Simulation summary

Task: estimate the r2SCAN+rVV10 result for PdAuCu2 intermetallic (space group #160).
Answer: formation energy per atom 0.0 eV/atom

Task: estimate the MACE-MPA-0 (machine-learned potential) result for BaAu2AgZn2 (space group P-3m1).
Answer: formation energy per atom -0.4 eV/atom

Q: What does PBEsol give for Rb2NaLi3H6 (space group C2)?
A: The formation energy per atom is -0.3 eV/atom.

Q: What does HSE06 give for cadmium manganese selenide (Cd3MnSe4) (space group #160) (remark: not the ground state)?
A: The formation energy per atom is -0.8 eV/atom.

Task: estimate the rev-vdW-DF2 result for sodium thallium iodide (Na4TlI5) (space group #71).
Answer: formation energy per atom -1.4 eV/atom

Task: estimate the LDA result for ordered YIn0.5Ga0.5 (space group #38) (remark: doubtful: it includes the strain energy of another functional's geometry).
Answer: formation energy per atom -0.6 eV/atom

Task: estimate the LDA result for GeSb4STe6 (space group #164).
Answer: formation energy per atom -0.2 eV/atom

Q: What does rev-vdW-DF2 give for ordered GeSe0.8Te0.2 (space group #71)?
A: The formation energy per atom is -0.3 eV/atom.

Task: estimate the PBEsol result for CdCoNiPb intermetallic (space group #216).
Answer: formation energy per atom 0.3 eV/atom

Task: estimate the LDA result for magnesium lead iodide (Mg2PbI6) (space group #12).
Answer: formation energy per atom -1.3 eV/atom

Task: estimate the LDA result for RuIr3 intermetallic (space group #47) (remark: doubtful: it includes the strain energy of another functional's geometry).
Answer: formation energy per atom 0.0 eV/atom

Task: estimate the PBEsol result for B4N3P (space group #6).
Answer: formation energy per atom -0.7 eV/atom

Q: What does LDA give for ordered Rb0.8K0.2H (space group #166) (remark: doubtful: it includes the strain energy of another functional's geometry)?
A: The formation energy per atom is -0.3 eV/atom.

Q: What does MACE-MPA-0 (machine-learned potential) give for Sr2ZnIn3 intermetallic (space group #8)?
A: The formation energy per atom is -0.4 eV/atom.

Q: What does rSCAN give for Zn2Ba4As3P (space group #8) (remark: doubtful: it includes the strain energy of another functional's geometry)?
A: The formation energy per atom is -1.1 eV/atom.

Q: What does LAK give for La2GaSn2Ge (space group P-6m2) (remark: doubtful: it includes the strain energy of another functional's geometry)?
A: The formation energy per atom is -0.6 eV/atom.